* Mg6HgSn [P4/mmm], neutral Hg-on-Sn antisite, 32-atom cell, from the pure elements: BLYP (remark: doubtful: it includes the strain energy of another functional's geometry) defect formation enthalpy ΔH$_f$ -0.8 eV
* delafossite InAgO$_2$ [R$\bar{3}$m], (11$\bar{2}$0) slab, 9.8-Å-thick slab: DFT (PBEsol) E$_{vac}$ − E$_{VBM}$ 5.1 eV
* Mo$_6$Ti [C2/m]: r2SCAN meta-GGA formation energy from the elements -0.1 eV/atom
* Sn$_3$S$_2$Se$_4$ [P3m1], neutral Se monovacancy (VSe) (site 4 of 4), vs. pure elements, 36 atoms/cell: PET-OMat-S+D3(BJ) (machine-learned potential) defect formation enthalpy ΔH$_f$ 1.4 eV
* SnPbSSe [R3m]: DFT-LDA calculated maximum gap around the Fermi energy 0.253 eV, calculated HOMO-LUMO energy gap ΔE$_{HL}$ 0.253 eV
* ZnHgMgS$_3$ [P3m1], (11$\bar{2}$0) slab, 7.9-Å-thick slab: DFT-LDA E$_{vac}$ − E$_{VBM}$ 6.2 eV
* InAsS$_4$ [P2/m], 2D slab, 2-layer-thick film: DFT (PBE) WF 6.0 eV
* MnMgS$_2$ [Pm], neutral interstitial Cu (Cu$_{i}$), vs. pure elements, 32 atoms/cell: SevenNet-0 (machine-learned potential) defect formation enthalpy ΔH$_f$ 1.0 eV
* AgAlSSe [Cc], (010) surface, 12.2 Å film: DFT-LDA calculated E$_g$ (direct) 1.749 eV
* PdSe2 [Pa-3], neutral Pd vacancy, 24-atom cell: r2SCAN meta-GGA D(E) averaged from about 0.4 eV below to about 0.4 eV above E$_F$ 0.550 states/eV per atom
* NbTa$_2$N$_3$ [Imm2], (010) slab, 13.5-Å-thick slab: r2SCAN meta-GGA (remark: doubtful: it includes the strain energy of another functional's geometry) E$_{surf}$ 3.3 J/m²
* Ni$_2$GeSi [P2$_1$/m], (010) slab, 6.8-Å-thick slab: DFT (PBE) WF 4.7 eV
* Mo$_2$W$_2$S$_5$Se$_3$ [P3m1]: PBE+D3(BJ) length of lattice vector a 3.197 Å, unit cell dimension c 24.65 Å
* V$_2$CuO$_6$ [P$\bar{1}$], (100) slab, 3.5-Å-thick slab: DFT (PBEsol) E$_{vac}$ − E$_{VBM}$ 6.5 eV
* HgCd$_3$Te$_4$ [Cm], (010) slab, 6.9-Å-thick slab: DFT (PBEsol) electron affinity (EA) 3.8 eV
* WGeSi [I4mm], (110) slab, 13.9-Å-thick slab: DFT (PBE) E$_{surf}$ 2.0 J/m²